Calculated properties

We ran r2SCAN+rVV10//rev-vdW-DF2 on CH3C(CH)N on Ni(111) (remark: the same calculation in rev-vdW-DF2 missed its lab check) and found that its E_f [CH4(g)/NH3(g)/H2(g) reference] is 3.25 eV. We ran r²SCAN on an O atom (bonded to 1 In, 1 Ga and 1 Zn; 2.87 Å from the defect) at an O vacancy holding two H (charge 0; as two H on metals; the missing O was bonded to 2 In and 1 Ga; nearest metals Ga at 1.9 Å, In at 2.3 Å, In at 2.3 Å, In at 3.5 Å and Zn at 4.0 Å) in a-InGaZnO4 at a low density of 4.75 g/cm³ (remark: not checked against measurements; a learned potential made the glass; with the core hole its sign may differ) and found that its initial-state O 1s core-level shift (CLS) from the mean O binding energy in the defect-free film is -0.62 eV and its change in the atom's initial-state O 1s binding energy on introducing the defect is -0.06 eV. We ran rev-vdW-DF2 on F2 adsorbate on the clean (110) surface of tungsten (coverage 0.88 per nm², reacted: split into 2 × F (on W), 1 F-F bond opened) and found that its length of the shortest adsorbate-to-surface F-W bond is 2.13 Å. When a Zn atom (neighbours O at 1.91, 1.93, 1.99 and 2.00 Å; nearest metal Zn at 2.74 Å; 4.83 Å from the defect) at an O vacancy (charge +1; the missing O was bonded to 2 Ga and 1 Zn; nearest metals Ga at 1.6 Å, Ga at 1.9 Å, Zn at 2.1 Å, Zn at 3.8 Å and Ga at 3.8 Å) in amorphous phase of In-Ga-Zn-O with 1:3:2 cation stoichiometry is calculated with r²SCAN (remark: a learned potential made the glass; this form is never the stable one in HSE06), the l = 0 component of the spin population in the atom's PAW augmentation sphere is 0.003 electrons, the atomic p spin population (PAW sphere) is 0.002 electrons and the local d spin magnetization in the PAW sphere is 0.001 electrons. We ran GGA-PBEsol on the band of the antisymmetric C-H stretch of CH3 bonded to C (5 modes per cell) at the reacting site before the step O-H* + O-Hf(NEtMe)3* → (O)2Hf(NEtMe)2* + HNEtMe (earlier: Hf(NEtMe)4 binds at O-H and loses NEtMe as HNEtMe) on amorphous SiO2 with 4.1 OH/nm² (slab model with a cell area of 1.5 nm²) (remark: one small patch, and a learned potential made the glass) and found that its mean length of the bonds involved in the stretch is 1.103 Å. We ran r²SCAN on the perfect 60° dislocation in ZnS in F-43m (Burgers vector 1/2⟨110⟩, line along ⟨110⟩, glide plane (111), core structure: glide set, with a 5/7 ring and a single period, dipole array with cores 19 Å apart) (remark: not checked against measurements) and found that its θ_min at the Zn core is 91 degrees, its widest bond angle at the zinc core is 148 degrees, its (ΔV/V_bulk)_min of the atomic Voronoi cells at the Zn core is -5.9 % and its maximum change in atomic Voronoi volume relative to bulk at the Zn core is 18.8 %. We ran a collision-limit estimate on ωB97M(2)//PBE0-D3(BJ) on the gas-phase reaction PbH2 → PbH + H (remark: not checked against measurements; spin-orbit coupling is treated only roughly) and found that its log10 of the upper-bound first-order rate constant (s⁻¹) in the high-pressure limit at 200 °C is -7.2, its log10 of the upper-bound first-order rate constant (s⁻¹) in the high-pressure limit at 300 °C is -3.2 and its log10 of the upper-bound first-order rate constant (s⁻¹) in the high-pressure limit at 400 °C is -0.4. We ran rev-vdW-DF2 on solid Fe2(C4H14NSi2)4 (C4H14NSi2 has SMILES C[SiH](C)[N-][SiH](C)C) (molecular crystal, space group P-1, Z = 1 in the primitive cell) (remark: the crystal's bond lengths may be wrong, to judge by measurements) and found that its D_calc is 1.247 g/cm^3. We ran r2SCAN+rVV10 on tetragonal (P42/nmc) Hf0.5Zr0.5O2 with N on 1.56% of the anion sites and F on 1.56% of the anion sites (zero pressure, one Hf16Zr16O62NF SQS) and found that its average Z*_Born(Hf) is 5.28 e, its average Z*_Born(Zr) is 5.39 e, its average Z*_Born(O) is -2.67 e, its average Z*_Born(F) is -1.65 e and its average Z*_Born(N) is -3.27 e. When the reaction CH3CH2CH2CH3* → CH3CH2CH2CH2* + H* on Mo(110) is calculated with harmonic transition-state theory on RPBE//rev-vdW-DF2, the log10 of the reverse rate coefficient in s⁻¹ per surface site at 300 °C, for unit coverages of the reacting species is 2.2 and the base-10 logarithm of the reactive sticking coefficient at 300 °C is -13.3. We ran optB86b-vdW on r2SCAN geometries on vacancy-mediated migration of Ru in Mo2N in I41/amd, no. 141 (on the Mo sublattice, in a pair with one Mo vacancy) (remark: the same calculation in r2SCAN missed its lab check; the host's order may not be its lowest; the perfect host can distort, which makes this less sure; may not be converged with the cell's size; a lower path may be missing) and found that its diffusion activation energy at constant vacancy concentration is 2.15 eV. When an unsupported (101) nanosheet comprising 8 cationic layers of orthorhombic Pca21-HfO2 (polarization along c, H2O adsorbed on both sides, 5 per side per 36 Å² surface cell) is calculated with r2SCAN+rVV10 (remark: not checked against measurements; it may have no barrier to the lower form; only metastable), the average bond distance in metal layer 1 counting from the positively polarised surface is 2.113 Å, the average bond distance in metal layer 2 counting from the positively polarised surface is 2.118 Å, the average bond distance in metal layer 3 counting from the positively polarised surface is 2.126 Å, the average bond distance in metal layer 4 counting from the positively polarised surface is 2.117 Å, the average bond distance in metal layer 5 counting from the positively polarised surface is 2.121 Å and the average bond distance in metal layer 6 counting from the positively polarised surface is 2.117 Å. We ran r2SCAN+rVV10//PBE0-D3(BJ) on the gas-phase reaction cyclo[C(CCH)CHCHCHCHCH] → cyclo[C(CCH)CHCHCCHCH] + H (remark: not checked against measurements) and found that its reaction enthalpy at 298 K is 449.8 kJ/mol. We ran GGA-PBEsol on Zn/W co-substituted wurtzite GaN with cation-site fractions of 6.25% Zn and 2.08% W (zero pressure, one Ga44Zn3WN48 SQS) (remark: not checked against measurements) and found that its longitudinal bulk acoustic wave velocity along the c axis, open circuit is 7.60 km s⁻¹. We ran DD-RSH-CAM on interstitial Cr in ordered In0.125Al0.875N in Cm, no. 8 (ordered phase of the alloy) (remark: a lower state may be missing; this method missed its lab check on levels) and found that its ZPL energy for electron capture by the +3 charge state is 3.11 eV, its reorganisation energy λ for electron capture by a centre of charge +3 is 1.11 eV, its avg. phonon energy (e⁻ capture at q = +3) is 75 meV, its lower-bound estimate of the Huang–Rhys parameter S for electron trapping in charge state +3 is 14.7, its classical electron capture barrier for charge state +3 is 0.91 eV and its photoluminescence peak energy for radiative recombination of a conduction-band electron with the defect in charge state +3 is 2.00 eV. We ran rev-vdW-DF2 on the elementary step CH2CO* + * → CH2* + CO* on Ru(0001) (remark: this method missed its lab check; no saddle, as the path falls straight to the products) and found that its energy of the highest point on the proposed path relative to the adsorbed reactant is 0.41 eV and its E_max(proposed path) − E(gas-phase reactant) is -1.67 eV. When an interstitial O2 molecule in amorphous Ga-Zn oxide (Ga:Zn = 1:1) (at a site beside a void where it rests at charge 0 as a triplet O2 molecule, with O bonded to Zn at 2.46 Å, and O bonded to no metal, Fermi level at the conduction band minimum, against O2 gas) is calculated with HSE (remark: a learned potential made the glass; not checked against measurements, and a related check on crystals missed; without dispersion; one site in one model), the E^f (q = 0) is 0.82 eV, the E^f (q = -1) is 0.16 eV and the E^f (q = -2) is -0.80 eV. We ran r2SCAN-D4//PBE0-D3(BJ) on the gas-phase reaction Nb(nPr)Cl4 → NbCl4 + nPr (remark: not checked against measurements) and found that its bond dissociation enthalpy, ΔH_298 is 151.8 kJ/mol. When wurtzite Al0.75Sc0.25N with B on 8.33% of the cation sites ((0001) film at 0% biaxial strain, one quasi-random Al32Sc12B4N48 cell, single domain) is calculated with GGA-PBEsol (remark: the same calculation in r2SCAN+rVV10 missed its lab check), the effective d33 of a film clamped by its substrate, along the film normal is 10.82 pm/V. When a substitutional Li impurity at the Ga site in wurtzite GaN (charge -1, spin 1/2, about C3v symmetry, nucleus: Ga with 4 N at 1.94 to 1.95 Å, 4.37 Å from the atom with the most spin, mean of 6 alike) is calculated with DD-PBE0 on HSE06 geometries (remark: the isotropic part lacks core polarization), the isotropic hf interaction constant a of ⁶⁹Ga is -7.18 MHz and the dipolar hyperfine coupling T(⁶⁹Ga) (A∥ = A_iso + 2T) is 0.87 MHz. We ran GGA-PBEsol on perovskite SrTiO3 with 4 Ba for Sr in 8 formula units (one quasi-random cell, (001) film clamped to the lattice of SrMoO3, space group Cc, pseudocubic axes a ≤ b, single domain at 0 K and fixed strain) (remark: the same calculation in r2SCAN+rVV10 missed its lab check; functionals disagree over twofold along one direction; for one orientation of the dopants; the cell is polar, so this may be a frozen ferroelectric's response; omits the quantum motion that keeps real SrTiO3 non-polar) and found that its smallest principal static dielectric constant εs,min is 58.3, its second-largest principal static dielectric constant is 110 and its highest principal value of the static permittivity tensor is 235. When H diffusing interstitially in Ir in Fm-3m, no. 225 is calculated with r2SCAN+rVV10 on rescaled r2SCAN geometries (remark: the same calculation in r2SCAN missed its lab check on activation energies), the activation barrier for 3D migration neglecting zero-point vibrational energy is 0.34 eV and the ZPE-corrected 3D migration barrier (ZPE from r2SCAN) is 0.47 eV. We ran r2SCAN+rVV10 with PBEsol's Born charges and ε∞ on perovskite CaTiO3 with 7 Zr for Ti in 8 formula units (one quasi-random cell, stress-free, space group P-1, pseudocubic axes a ≤ b ≤ c, single domain at 0 K and fixed strain) (remark: this method missed its lab check; r2SCAN+rVV10 overestimates undoped CaTiO3's permittivity) and found that its mean static dielectric constant ε0 is 57.6, its a-axis static dielectric constant is 78.4, its static permittivity εb is 47.1 and its static εr along c is 47.3. When the Shockley partial with its Burgers vector at 30° to the dislocation line in BP in F-43m, no. 216 (Burgers vector 1/6⟨112⟩, line along ⟨110⟩, glide plane (111), core structure: shuffle set, without the glide set's core column, dipole array with cores 15 Å apart) is calculated with dielectric-dependent r2SCAN hybrid on r2SCAN geometries (remark: the same calculation in HSE06 missed its lab check), the HOMO position above bulk Ev, both cores considered, bulk bandgap 2.0 eV is 0.33 eV and the lowest unoccupied level relative to the bulk VBM (over both cores, bulk band gap 2.0 eV) is 1.14 eV. We ran harmonic transition-state theory on r2SCAN+rVV10//rev-vdW-DF2 on the splitting of surface-bound SiH2I2 into surface-bound SiHI2 and one hydrogen adatom on the nickel/silicon-terminated (010) face of NiSi (b the shortest axis, c the longest) (remark: the same calculation in rev-vdW-DF2 missed its lab check on barriers) and found that its log10 k_fwd (s⁻¹) at 200 °C is 12.5, its log10 k_fwd (s⁻¹) at 300 °C is 12.7, its log10 k_fwd (s⁻¹) at 400 °C is 12.8 and its base-10 logarithm of the reactive sticking coefficient at 300 °C is 0.0. We ran LDA on Al-doped rutile TiO2 with 2 Al replacing Ti and 1 O vacancy per 16 formula units (lowest arrangement found, (001) film at -1% biaxial strain, space group Fmm2) (remark: not checked against measurements; the rutile cell can't hold a distortion that may lower it) and found that its total-energy difference (strained minus stress-free cell) is 6.3 meV per formula unit and its in-plane stress (σxx + σyy)/2 (tensile positive) is -3.5 GPa. We ran r2SCAN with half a core hole on an O atom (neighbours In at 2.08 Å (which has 6 O), In at 2.08 Å (5 O), In at 2.21 Å (6 O)) in amorphous phase of In-Ga-Zn-O with 3:1:2 cation stoichiometry (defect-free cell from quench 3, reconstructed into a lower-energy geometry, 1 eV spectral smearing, energy scale anchored to the experimental peak of ZnO) (remark: such values missed their lab check; a learned potential made the glass) and found that its O K-edge absorption threshold (taken at a cross-section of 0.25 Mb) is 530.84 eV, its O K-edge absorption centroid position in the 528–548 eV window is 538.36 eV, its location of the 1st of 4 maxima in the O K-edge absorption cross-section is 532.8 eV, its E_peak (O K-edge XAS, 2nd of 4 peaks) is 535.0 eV, its energy position of peak 3 of 4 in the O K-edge absorption spectrum is 538.0 eV and its photon energy of the 4th of 4 absorption maxima at the oxygen K edge is 540.1 eV. When an adlayer of NH on Pt(111) (1.29 nm² cell) is calculated with rev-vdW-DF2, the Φ(θ = 7.0 nm⁻²) is 3.26 eV, the mean Bader partial charge summed over each adsorbate, at 7.0 adsorbates per square nanometer is -0.47 e, the Φ(θ = 14.8 nm⁻²) is 2.32 eV and the mean Bader partial charge summed over each adsorbate, at 14.8 adsorbates per square nanometer is -0.54 e. When a substitutional Zr impurity at the B site in Al7BN8 in Cm, no. 8 (ordered phase of the alloy) is calculated with r²SCAN, the nearest-neighbour distance dNN of Zr (neighbour: N), charge +1 is 2.05 Å, the displacement of Zr from the lattice site in charge state +1 is 0.18 Å, the nearest-neighbour distance dNN of Zr (neighbour: N), charge 0 is 2.09 Å, the displacement of Zr from the lattice site in charge state 0 is 0.34 Å, the nearest-neighbour distance dNN of Zr (neighbour: N), charge -1 is 2.06 Å and the displacement of Zr from the lattice site in charge state -1 is 0.20 Å. We ran HSE06+rVV10 on r2SCAN+rVV10 geometries on an Mo adatom on monolayer 1H-MoS2 (free-standing, one S vacancy in the upper face) under 6% biaxial tension (remark: not checked against measurements; a trap on the path costs more to leave; assumes that the spin changes freely; leaving the opening costs more) and found that its permeation barrier through the sheet from the upper side, relative to the adsorption site where the atom lands is 0.09 eV and its energy barrier for penetration through the sheet from below, measured from the landing site is 0.88 eV. We ran scalar-relativistic MP2 on an isolated pair of neutral Y and Ru atoms (lowest electronic state found, head-on collision, by centre-of-mass energy) (remark: not checked against measurements; far from CCSD(T), as second order isn't enough) and found that its r_min(E = 10 eV) is 1.470 Å and its r_min(E = 30 eV) is 1.326 Å. We ran r2SCAN+rVV10 on tetragonal Mn-doped PbTiO3 with the Mn_Ti–V_O pair sitting at its 180° (100) domain wall (a and b lattice-matched to SrTiO3, defect complex of charge 0 at fractional coordinates (0.5, 0.5, 0.5) and (0.5, 0, 0.5) of the nonpolar parent phase, one per 65 Å² of wall, flat-wall motion imposed) (remark: not checked against measurements) and found that its migration barrier for the domain-wall step through the defect, easier direction is 0.107 eV, its barrier to the wall stepping through the defect in the less favorable direction is 0.107 eV, its overall activation energy for the domain wall to cross the defect, easier direction is 0.775 eV, its ΔE_barrier for the DW to pass the defect, overall, harder direction is 0.776 eV and its activation energy for motion of an equal area of pristine domain wall is 0.317 eV.